First-principles data

## K2Li2TiSe4 [C222]
SCAN+rVV10 results
cell volume per atom: 26 Å³ per atom

## MgZn3O4 [Cmmm], -0.8% uniaxial strain along [100]
PET-MAD-S 1.6 (machine-learned potential) results
cell volume per atom: 10 Å³ per atom

## RuPtCuAl3 [I4/mmm]
HSE06 results
cell volume per atom: 13 Å³ per atom

## GaAlSSe2 [Cc], -4.5% biaxial strain in the (001) plane
OFR2 results
cell volume per atom: 22 Å³ per atom

## NaBiHf2O6 [Imm2], -1% uniaxial strain along [001]
r2SCAN results
cell volume per atom: 13 Å³ per atom

## KNaMg2As2 [P4mm]
PBE0 results
cell volume per atom: 25 Å³ per atom

## TiPtAl2 [P4/mmm]
PET-OMAD-S (machine-learned potential) results
cell volume per atom: 15 Å³ per atom

## CsKTiF6 [P312]
r²SCAN+D3(BJ) results
cell volume per atom: 21 Å³ per atom

## Mg4AuTl [I422]
PET-OMat-S (machine-learned potential) results
cell volume per atom: 23 Å³ per atom

## TaNb2Bi3 [I41md]
HISS results
cell volume per atom: 22 Å³ per atom

## CaCuSi2 [P63/mmc]
AM05 results
cell volume per atom: 18 Å³ per atom

## LaPd2Pt2Ag [Imm2]
HSE06 results
cell volume per atom: 18 Å³ per atom